Task: estimate the DFT (r2SCAN) result for monoclinic Li3Rh2NpS6 in C2/m.
Answer: volume 17.0 Å3/atom